Relaxed structures from a DFT study of the reaction SiH2I2* → SiH2I* + I* on Si-terminated MnP-type RhSi(011) (axes b < a < c) precovered with 10.1 F per nm²

They can include metastable forms and reference structures, such as a clean host or a free molecule. Learned potentials proposed many of the starting structures, and made any amorphous part.

A slab (F16Rh48Si48), relaxed in rev-vdW-DF2 with the first 48 atoms held:
112
Lattice="13.2151 0 0 -5.5688 11.9845 0 0 0 25" pbc="T T F"
Si 12.645 1.027 6
Si 5.431 1.414 6
Si 7.949 4.023 6
Si 0.735 4.41 6
Si 3.253 7.019 6
Si 9.255 7.406 6
Si -1.443 10.016 6
Si 4.559 10.403 6
Rh 10.353 0.718 6.726
Rh 1.421 2.201 6.726
Rh 5.657 3.714 6.726
Rh 9.94 5.197 6.726
Rh 0.961 6.71 6.726
Rh 5.244 8.194 6.726
Rh -3.735 9.707 6.726
Rh 0.548 11.19 6.726
Rh 3.475 0.243 6.992
Rh 7.711 1.756 6.992
Rh -1.221 3.239 6.992
Rh 3.015 4.752 6.992
Rh 7.298 6.235 6.992
Rh -1.681 7.748 6.992
Rh 2.602 9.231 6.992
Rh 6.838 10.744 6.992
Si 3.701 2.543 7.718
Si 9.702 2.93 7.718
Si -0.995 5.539 7.718
Si 5.006 5.926 7.718
Si 7.524 8.535 7.718
Si 0.31 8.922 7.718
Si 2.828 11.531 7.718
Si -4.386 11.918 7.718
Si 0.161 2.173 8.795
Si 6.162 2.559 8.795
Si 8.68 5.169 8.795
Si 1.466 5.556 8.795
Si 3.984 8.165 8.795
Si -3.23 8.552 8.795
Si -0.712 11.161 8.795
Si 5.289 11.548 8.795
Rh 6.848 0.35 9.521
Rh 11.084 1.863 9.521
Rh 2.152 3.346 9.521
Rh 6.388 4.859 9.521
Rh -2.544 6.343 9.521
Rh 1.692 7.856 9.521
Rh 5.975 9.339 9.521
Rh -3.004 10.852 9.521
Rh 3.369 10.372 9.649
Rh 4.229 1.401 9.736
Rh 8.444 2.933 9.722
Rh 3.73 5.918 9.684
Rh 8.06 7.365 9.717
Rh -0.961 8.916 9.698
Rh 7.547 11.897 9.701
Rh -0.479 4.399 9.755
Si 9.117 0.69 10.426
Si 5.778 7.106 10.434
Si 1.114 10.054 10.404
Si 1.914 1.064 10.484
Si 4.462 3.721 10.477
Si 10.429 4.111 10.546
Si -0.258 6.72 10.478
Si 8.206 9.689 10.465
Si 0.906 3.408 11.633
Si 5.601 0.393 11.707
Si 11.647 0.777 11.683
Si 6.974 3.776 11.692
Si 9.394 6.408 11.71
Si -2.528 9.77 11.658
Si 2.224 6.787 11.752
Rh 2.99 4.501 12.126
Rh -1.812 7.551 12.099
Rh 2.539 9.226 12.117
Rh 3.244 0.128 12.214
Rh 7.695 1.509 12.157
Rh 11.78 3.053 12.249
Rh 7.099 6.051 12.177
Rh 6.735 10.575 12.169
Rh 4.494 7.155 12.329
Rh -0.209 10.104 12.32
Rh 5.026 2.537 12.4
Rh 0.233 5.525 12.358
Rh 8.766 8.709 12.437
Rh 4.123 11.602 12.397
Rh 0.7 1.176 12.465
Rh 9.165 4.127 12.485
Si 4.855 9.355 13.079
Si 1.823 11.227 13.243
Si 9.843 1.883 13.262
Si 2.736 2.317 13.275
F 1.49 7.191 13.298
Si -4.322 10.954 13.313
Si 4.276 5.331 13.884
Si -1.029 8.491 14.088
Si 7.571 6.335 14.446
Si -0.976 3.507 14.496
F 5.309 4.292 14.576
F 0.276 4.553 14.63
F 8.631 7.548 14.706
F 4.925 9.445 14.692
F 1.684 11.351 14.838
F 9.9 1.729 14.865
F 2.682 2.424 14.879
F -4.286 11.001 14.914
F -1.965 9.439 14.979
F 8.288 5.044 15.084
F 3.529 5.984 15.132
F -0.165 7.733 15.188
F 11.096 4.264 15.309
F -0.5 2.248 15.352
F 6.378 6.708 15.444
